Calculated properties

When C10H6Br2Cl2CuI2N2 (space group C2/c) is calculated with r2SCAN+rVV10, the copper 3d occupation number per atom is 9.3, the centre of gravity of the occupied Cu 3d states with respect to the top of the valence band is -2.24 eV, the carbon 2p occupation number per atom is 2.7, the centre of gravity of the occupied C 2p states with respect to the top of the valence band is -5.22 eV, the nitrogen 2p occupation number per atom is 3.4 and the centre of gravity of the occupied N 2p states with respect to the top of the valence band is -5.13 eV. We ran r2SCAN+U on copper cobalt gallium oxide (Cu2CoGaO4) (space group P-3m1) and found that its ab-plane effective electron mass is 1.2 mₑ and its me*[001] is 4.0 mₑ. We ran r2SCAN meta-GGA on barium lutetium molybdenum oxide (Ba3Lu2MoO9) (space group P-3m1) and found that its molybdenum 4d occupation number per atom is 3.4, its centre of gravity of the occupied Mo 4d states with respect to the top of the valence band is -4.73 eV, its oxygen 2p occupation number per atom is 5.0 and its centre of gravity of the occupied O 2p states with respect to the top of the valence band is -2.23 eV. When ordered Cs0.5Rb0.125K0.375Cl (space group R-3m) is calculated with r2SCAN+rVV10, the average electron effective mass is 0.44 mₑ. When barium silver palladium fluoride (BaAgPdF6) (space group P1) is calculated with r2SCAN meta-GGA, the mean Ag Bader volume is 18.7 Å³, the mean Ba Bader volume is 21.7 Å³, the mean Pd Bader volume is 12.4 Å³ and the mean F Bader volume is 12.6 Å³. When rubidium silver zirconium sulfide (Rb2Ag2ZrS4) (space group C222) is calculated with r2SCAN+rVV10, the centre of gravity of the occupied S 3p states with respect to the top of the valence band is -2.20 eV. We ran r2SCAN+rVV10 on HgIn4Br4 (space group C2/m) and found that its m*_DOS (electrons) is 0.93 mₑ, its effective conduction band density of states (300 K) is 2.2e+19 per cm³, its energy separation between the two lowest conduction bands is 0.39 eV, its effective hole mass is 0.81 mₑ, its density of states effective mass of holes is 2.4 mₑ and its 300 K effective density of valence-band states NV is 9.2e+19 per cm³. When TlNO2 (space group P3121) is calculated with r2SCAN meta-GGA, the E_hull is 143 meV atom⁻¹, the cohesive energy (E_coh) is 3.57 eV atom⁻¹, the crystal density is 6.34 g/cm³ and the formation energy with SOC is -0.388 eV atom⁻¹. Experiment gives TlNO2 (CsCl type, Pm-3m) a density of 5.7 g/cm³ (single crystal, displacement in xylene). Experiment gives TlNO2 (cubic, Pm-3m) a formation enthalpy of -142 kJ/mol (298 K).